Simulation summary

Calculations on the recoil ejection of F from the surface of surface obtained by adding 6.8 HF units per nm² to clean Si(100) with p(2×2) dimer buckling (kick along the outward normal to the F atom, which has 1 F-Si bond to the surface and is outermost, 1.18 nm² cell at 0 K, one trajectory after a recoil of 7.334 eV, the departing fragment being the kicked atoms with any ligands that hung on them, less any that have broken away) with r2SCAN molecular dynamics yield a force pulling the departing fragment back (at 6.5 fs) of 4.47 eV/Å, a force pulling the departing fragment back (at 14.32 fs) of 3.84 eV/Å, a force pulling the departing fragment back (at 23.31 fs) of 3.20 eV/Å and a force pulling the departing fragment back (at 39.81 fs) of 2.70 eV/Å.
With r2SCAN molecular dynamics, we obtain for the recoil ejection of Hf(NH3) from the surface of aminated monoclinic HfO2(001), with 3.8 bridging NH2 and 3.8 bridging OH per nm², then modified (added HF: 0.9 per nm²) (outward normal recoil of the entire Hf(NH3) group, E = 19.27 eV (5 Hf-O + 1 Hf-F bonds to the substrate, Hf depth 2.72 Å from the topmost atom), 1.06 nm² lateral cell, 0 K, 1 trajectory, ejected fragment = kicked atoms + ligands carried along − any that split off) (remark: may be off, as the trajectory didn't conserve energy well) a force pulling the departing fragment back (at 11.8 fs) of 5.56 eV/Å, a force pulling the departing fragment back (at 25.3 fs) of 6.06 eV/Å, a force pulling the departing fragment back (at 38.8 fs) of 6.71 eV/Å, a force pulling the departing fragment back (at 55.3 fs) of 5.88 eV/Å, a force pulling the departing fragment back (at 74.8 fs) of 5.37 eV/Å and a force pulling the departing fragment back (at 98.8 fs) of 2.20 eV/Å.